DFT results

LaTi2Zn9 (R-3m) by r2SCAN (remark: metallic, and in good metals electrons carry most of the heat) -> Pugh's ratio B/G 1.57, longitudinal acoustic velocity 5.05 km s⁻¹, transverse wave speed c_T 2.96 km s⁻¹, v_m 3.28 km s⁻¹, Debye temp. 386 K, minimum lattice thermal conductivity κ_min 0.95 W m-1 K-1
BaSrAg2S2F2 (P4mm) by r2SCAN -> mean atomic volume 20.0 Å^3/atom
PtB₂S₄O₁₆ (P1̄, triclinic) by r2SCAN+rVV10 -> stiffness matrix element C45 -8.3 GPa, stiffness matrix element C46 13.9 GPa, stiffness matrix element C56 -5.5 GPa
InGeF3 (P21/m) by r2SCAN+rVV10 -> V_zz(In) -3.61 ×10²¹ V/m², In quadrupolar asymmetry parameter η_Q 0.49, magnitude of C_Q(In) 67.4 MHz, highest zero-field quadrupole resonance frequency of the In nuclei 11.0 MHz, V_zz(Ge) -19.3 ×10²¹ V/m², Ge quadrupolar asymmetry parameter η_Q 0.18
Co₂ScAs₂ (P4/nmm, tetragonal) by r2SCAN -> mean imaginary dielectric constant ε₂ due to interband transitions at wavelengths of 800 to 2500 nm 24
ZnCeCsS₃ (Cmcm, orthorhombic) by HSE06 -> theoretical E_gap 3.28 eV
Sn₄Rh₂Ba₃ (C2/m, monoclinic) by r2SCAN -> Ba 5p orbital occupancy per atom 6.0, occupied Ba 5p band centre relative to E_F -13.93 eV, Rh 4d orbital occupancy per atom 8.6, occupied Rh 4d band centre relative to E_F -2.26 eV, Sn 5s orbital occupancy per atom 1.6, occupied Sn 5s band centre relative to E_F -7.30 eV
Mg₂Ag₂AsO₆ (C2/m, monoclinic) by HSE06 -> size of the largest magnetic moment inside any silver atomic sphere 0.23 μ_B
Ga₂Se₅ (C2/m, monoclinic) by r2SCAN+rVV10 -> bulk modulus K 24 GPa
Ni₃Sr₂N₂ (Cmce, orthorhombic) by r2SCAN -> V_zz(Sr) -7.72 ×10²¹ V/m², Sr quadrupolar asymmetry parameter η_Q 0.86, magnitude of C_Q(Sr) 57.0 MHz, highest zero-field quadrupole resonance frequency of the Sr nuclei 8.90 MHz, V_zz(N) 2.03 ×10²¹ V/m², N quadrupolar asymmetry parameter η_Q 0.78
ZrPS (Immm, orthorhombic) by r2SCAN -> average net Bader charge per Zr atom 1.98 e, average net Bader charge per P atom -0.88 e, average net Bader charge per S atom -1.10 e
Zn₇S₂O₁₈H₁₀ (P1̄, triclinic) by r2SCAN -> heat of formation -1.40 eV per atom
Mg2FeIrO6 (R3) by r2SCAN+U -> heat of formation -1.94 eV per atom
tetragonal InKRb₂F₆ by r2SCAN -> In–F nearest-neighbor distance 2.08 Å, K–F nearest-neighbor distance 2.55 Å, Rb–F nearest-neighbor distance 2.87 Å
W₄Ta₃ (I4/mmm, tetragonal) by r2SCAN -> mean imaginary dielectric constant ε₂ due to interband transitions at wavelengths of 800 to 2500 nm 29
SnAuSr₂ (P4/mmm, tetragonal) by r2SCAN -> Sr–Au nearest-neighbor distance 3.42 Å, Sr–Sn nearest-neighbor distance 3.42 Å
ZnRh₅Sc₆ (Immm, orthorhombic) by r2SCAN -> bulk modulus K 135 GPa
K₂C₅O₉N₈ (P1̄, triclinic) by r2SCAN -> splitting of the top two valence bands 0.07 eV
Ba4CaPu3O12 (C2/m) by r2SCAN+U -> net spin moment with SOC 3.85 μB per formula unit
SnSO₄ (stannous sulfate) (P1̄, triclinic), Sn-119 Mossbauer data by r2SCAN+rVV10 -> δ_IS (Sn, rel. to CaSnO₃ or SnO₂) 3.90 mm/s, quadrupolar splitting for Sn 1.52 mm/s, V_zz(Sn) -18.4 ×10²¹ V/m², Sn quadrupolar asymmetry parameter η_Q 0.06
SrIn2NpF8 (Pmmm) by r2SCAN+U -> magnetization M 0.25 μB/atom
C₁₄H₂₀O₆ (P1̄, triclinic) by HSE06 -> theoretical min. direct gap 4.58 eV, theoretical E_g (with SOC) 4.48 eV
VSnI₄ (C2/m, monoclinic) by r2SCAN+U+rVV10 -> Curie temperature T_C 7.2 K, mean-field ordering temperature 28 K, paramagnetic Curie–Weiss temperature 28 K, magnon bandwidth 9.8 meV
Lu₅Si₃ (P6₃/mcm, hexagonal) by r2SCAN -> average net Bader charge per Lu atom 1.30 e, average net Bader charge per Si atom -2.17 e
Tl₃Sr (Pm3̄m, cubic) by r2SCAN -> absorption cross section per unit volume of a small sphere in water from 400 to 700 nm 20 μm²/μm³, absorption cross section per unit volume of a small sphere in water from 700 to 1350 nm 1.8 μm²/μm³
DyNi3Al9 (R32) by r2SCAN -> average net Bader charge per Dy atom 1.36 e, average net Bader charge per Ni atom -3.81 e, average net Bader charge per Al atom 1.18 e
NiV₃P₂ (Pm, monoclinic) by r2SCAN -> DOS at E_F 0.64 per eV per atom
Nb₂NaPS₁₀ (C2/c, monoclinic) by r2SCAN+rVV10 shifted to the HSE06 gap -> theoretical blueshift of the absorption onset from the bandgap 0.03 eV, photon energy at which the direct absorption coefficient reaches 10 μm⁻¹ 3.17 eV, direct optical absorption coefficient α at λ = 589 nm 0.00 per μm, ideal PCE at 0.5 μm absorber thickness (direct transitions only) 11.1 %
Y₂LiCsS₄ (Cmcm, orthorhombic) by HSE06 -> theoretical min. direct gap 2.95 eV, theoretical E_g (with SOC) 2.88 eV
NiSmSi₃ (Cmmm, orthorhombic) by r2SCAN -> interband ε_2 at 0.5 eV 34, interband ε_2 at 0.75 eV 24, interband ε_2 at 1 eV 18, interband ε_2 at 1.25 eV 20, interband ε_2 at 1.5 eV 18, interband ε_2 at 2 eV 20
Ba₃PoO₆ (P2₁/c, monoclinic) by r2SCAN -> theoretical min. direct gap 2.39 eV, theoretical E_g (with SOC) 2.29 eV
Cs2RbCo(CN)6 (P21/c) by r2SCAN -> hole effective mass at 16° from the normal to the bc plane 46 m₀